Compound  Symmetry  System  Method  Hole conductivity effective mass (directional harmonic mean) [m_e]
Au3TaS2Te2  Cmm2  -2.4% biaxial strain in the (010) plane  DFT (PBE)  0.327
KBe2BO3F2  R32  external pressure of 20 GPa  DFT (r2SCAN)  2.136